Q: What does transition-state theory on rev-vdW-DF2//r²SCAN+rVV10 give for bis(ethylcyclopentadienyl)ruthenium adsorbed on a full inhibitor layer of aniline (bound by aniline → aniline*; 3.3 per nm²), less one molecule per cell, on a-HfO2 surface covered with fluorine at 6.7 atoms/nm² (1.19 nm² cell) (remark: not checked against measurements; one patch of a glass that a learned potential made; the slab has a lower form; with estimated vibrations)?
A: The activation energy of non-dissociative desorption at 250 °C (Arrhenius) is 0.86 eV, the log10(k_des/s⁻¹) for molecular desorption at 150 °C is 8.0, the log10(k_des/s⁻¹) for molecular desorption at 250 °C is 10.0 and the log10(k_des/s⁻¹) for molecular desorption at 350 °C is 11.3.